First-principles data

Sn4Se3S [Cm]
functional: LDA
remark: doubtful: it includes the strain energy of another functional's geometry
SnSe–SnS mixing energy (Cmcm endmembers as reference): 5.196 meV per atom

Sn4SeS3 [Cm]
functional: HSE06
remark: doubtful: it includes the strain energy of another functional's geometry
SnSe–SnS mixing energy (Cmcm endmembers as reference): -0.741 meV per atom